Calculated properties

With r2SCAN, we obtain for lithium calcium platinum oxide (Li3Ca2PtO6) in C2/m a Dsw of 107 meV Å² and an Aex of 0.32 pJ/m.
With r2SCAN, we obtain for strontium zirconium titanium oxide (Sr4Zr3TiO12) in P-1 an e⁻ polaron eff. mass of 2.7 m_0.
With r2SCAN with HSE06 band edges, we obtain for Si-site Gd (Gd_{Si}) in β-silicon nitride (at the allowed chemical potentials that minimize its formation energy) a defect formation energy ΔHD,q (q = 0, EF = EV) of 5.38 eV and a defect formation energy ΔHD,q (q = -1, EF = EV) of 6.65 eV.
With r2SCAN+U+rVV10, we obtain for TiF2 (titanium difluoride) in Pc an electric field gradient (EFG) Vzz at titanium nuclei of -3.72 ×10²¹ V/m², an electric field gradient asymmetry η at the titanium nucleus of 0.18, an absolute value of the nuclear quadrupole coupling constant of titanium of 22.2 MHz and a max. NQR freq. (Ti) of 4.74 MHz.
With r2SCAN, we obtain for scandium platinum silicide (ScPtSi2) in Pnma an electric field gradient (EFG) Vzz at platinum nuclei of 1.96 ×10²¹ V/m² and an electric field gradient asymmetry η at the platinum nucleus of 0.98.
With HSE06, we obtain for a Te vacancy (V_{Te}) in marcasite-type ruthenium ditelluride a charge-state transition level (-/2-) referenced to the VBM of 0.63 eV and a charge-state transition level (-/2-) under the CBM of 0.45 eV.
Calculations on CdAg2GeTe4 in I-4 with GW (G0W0@r2SCAN) yield a computed energy gap of 0.88 eV.
Calculations on the Pt-Ag-Ga compound PtAg2Ga8 in C2/m with r2SCAN yield an electric field gradient (EFG) Vzz at platinum nuclei of -4.66 ×10²¹ V/m² and an electric field gradient asymmetry η at the platinum nucleus of 0.68.
With r2SCAN, we obtain for the Sc-Ru-Ga compound Sc2RuGa3 in P63/mmc an absolute value of the nuclear quadrupole coupling constant of ruthenium of 4.50 MHz, a max. NQR freq. (Ru) of 1.35 MHz and an electric field gradient asymmetry η at the gallium nucleus of 0.14.
Calculations on calcium yttrium titanium oxide (CaY3Ti4O12) in P1 with r2SCAN+U shifted to the HSE06 gap yield a computed absorption threshold measured from the band-gap energy of 0.14 eV.
With r2SCAN, we obtain for the Sr-Pt-Cu compound Sr2PtCu in Amm2 an electric field gradient (EFG) Vzz at platinum nuclei of 14.7 ×10²¹ V/m² and an electric field gradient asymmetry η at the platinum nucleus of 0.51.
Calculations on barium magnesium silicide (BaMgSi) in Pnma with r2SCAN+SOC (remark: The undoped crystal's own electrons and holes change the coefficient by 10 μV/K or more up to 10¹⁸ per cm³ at 300 K, up to 10¹⁹ at 600 K and up to 10²⁰ at 900 K, and the second set's often at heavier doping and lower temperature too. Those values hang on the gap, and on giving electrons and holes the same relaxation time. r2SCAN usually makes a gap too narrow. HSE06 gives these bands a gap of 0.37 eV) yield a Seebeck coefficient Sb of the undoped material at 300 K of 14 μV K⁻¹.
Calculations on Hf on Si's site in Na2HfSi2O7 in P-1 (site 2i at 0.19 0.56 0.66, in the growth that favours it most) with r2SCAN with HSE06 band edges yield an E_form (EF at midgap) of 1.90 eV.
With r2SCAN with HSE06 band edges, we obtain for Ti-site Nb (Nb_{Ti}) in ilmenite-type zinc metatitanate a charge-state transition level (+/0) referenced to the VBM of 4.13 eV, a charge-state transition level (+/0) under the CBM of 0.64 eV, a charge-state transition level (0/-) referenced to the VBM of 4.25 eV and a charge-state transition level (0/-) under the CBM of 0.52 eV.
Calculations on 189Os Mössbauer spectroscopy of thorium osmium rhodium telluride (Th4OsRhTe2) in P2/m with r2SCAN+rVV10 yield an osmium nuclear quadrupole coupling e²Qq of -10.60 mm/s, an electric field gradient (EFG) Vzz at osmium nuclei of -14.9 ×10²¹ V/m² and an electric field gradient asymmetry η at the osmium nucleus of 0.10.
With r2SCAN, we obtain for 193Ir Mössbauer spectroscopy of Nd-Ir compound Nd3Ir in Pnma an Ir quadrupole splitting of 3.40 mm/s, an electric field gradient (EFG) Vzz at iridium nuclei of 20.9 ×10²¹ V/m² and an electric field gradient asymmetry η at the iridium nucleus of 0.59.
With r2SCAN, we obtain for 193Ir Mössbauer spectroscopy of La-Ni-Ir compound La2NiIr in P21/m an Ir quadrupole splitting of 2.67 mm/s, an electric field gradient (EFG) Vzz at iridium nuclei of 15.9 ×10²¹ V/m² and an electric field gradient asymmetry η at the iridium nucleus of 0.74.
Calculations on a Hg vacancy (V_{Hg}) in CdHgTeSe in R3m with HSE06 yield a charge-state transition level (0/2-) referenced to the VBM of 0.22 eV and a charge-state transition level (0/2-) under the CBM of 0.18 eV.
With r2SCAN with HSE06 band edges, we obtain for a W-on-Zn antisite defect (W_{Zn}) in zinc tungsten nitride (ZnWN2) in P63/mmc (remark: further charges may be stable) a charge-state transition level (2+/+) referenced to the VBM of 0.04 eV.
With r2SCAN+rVV10 shifted to the HSE06 gap, we obtain for GeNbSe4 in P21 a computed absorption threshold measured from the band-gap energy of 0.13 eV, a direct optical absorption onset E_onset at 10 μm⁻¹ of 1.69 eV, an absorption coefficient at 589 nm from direct transitions of 8.8 per μm and a theoretical maximum power conversion efficiency of a 0.5 μm thick solar cell from direct absorption of 29.5 %.
Calculations on 193Ir Mössbauer spectroscopy of Y-Mg-Rh-Ir compound Y3Mg3Rh2Ir in P-62m with r2SCAN yield an Ir quadrupole splitting of 0.58 mm/s, an electric field gradient (EFG) Vzz at iridium nuclei of 3.74 ×10²¹ V/m² and an electric field gradient asymmetry η at the iridium nucleus of 0.00.
With r2SCAN, we obtain for calcium lanthanum nitride (Ca2La3N4) in C2/m a computed energy gap of 0.28 eV.
With r2SCAN, we obtain for InSc4GeN2 in P-6m2 a VLT (10 nm film) of 33 %.
Calculations on a neutral Si vacancy in BaSi4O9 in P-6c2 (site 6k at 0.45 0.03 0.25, Si-rich) with r2SCAN yield an E_f of 12.21 eV.